Simulation summary

Sn2Pt2S7Se (Cm), +3% uniaxial strain along [100], other dimensions held
functional: optB88-vdW
hole mass (harmonic mean over directions): 1.066 m_e

SrSnO2 (P2_1/m, #11), +0.75% [001]/[010] shear strain
functional: PBE
hole mass (harmonic mean over directions): 2.830 m_e

InGaAl2O6 (Cm, #8)
functional: PBEsol+D3(BJ)
hole mass (harmonic mean over directions): 3.903 m_e

CrGaO3 (R32, #155), (0001) plane strained biaxially by +2.25%
functional: PBEsol
remark: doubtful
hole mass (harmonic mean over directions): 3.457 m_e

Hf3SSe5 (R3)
functional: SCAN
hole mass (harmonic mean over directions): 0.341 m_e

In2GaAl2Sb5 (Cm), -1.5% biaxial strain in the (001) plane
functional: optB88-vdW
remark: doubtful: the gap is so narrow that the bands may be inverted
hole mass (harmonic mean over directions): 0.058 m_e

MgGeO2 (Cmc21)
functional: rev-vdW-DF2
hole mass (harmonic mean over directions): 0.968 m_e

ordered Ge1.5Si1.5N4 (Imm2, #44)
functional: PBE+D3(BJ)
hole mass (harmonic mean over directions): 0.778 m_e